At the LAK level, a Rh dopant on a Si site in eta-Fe₅Si₃ (16.7% Rh) shows an electronic density of states near the Fermi level (within about 0.4 eV) of 0.553 states/eV per atom, a spin polarisation in the vicinity of the Fermi level of -51.65 %, a net spin magnetization integrated over the cell of 25.35 Bohr magnetons and a largest local spin magnetic moment μ_spin of 3.011 Bohr magnetons.
According to rev-vdW-DF2, LaPd₆Si₄ (space group P6̄m2) has an electronic density of states near the Fermi level (within about 0.4 eV) of 0.448 states/eV per atom.